First-principles data

[PBEsol ΔSCF on r²SCAN+rVV10 geometries] W(110)-(2×1) with 0.5 ML of O in threefold hollow sites, surface W atom (bonded to O and 10 W, and to C of the adsorbate; 1.1 Å below the adsorbate-free surface's top heavy atom) beside reacted HCOOH (split into CH2O (on W) and O (on W)), coverage 0.88 per nm² (remark: its lab check passed, but had no case like this; other products may be lower): W 4f7/2 core-level binding energy relative to EF (calibrated against one experimental peak) = 31.30 eV, W 4f7/2 core-level shift with respect to the substrate line = -0.09 eV